First-principles data

When Pd3B2 in R-3c is calculated with BLYP, the N(E) within ~0.4 eV of EF is 0.193 states/eV per atom.